First-principles data

| compound | space group | theory | cell volume per atom [Å3/atom] |
|---|---|---|---|
| Ru2Cu4Si | Cm, #8 | r2SCAN | 12 |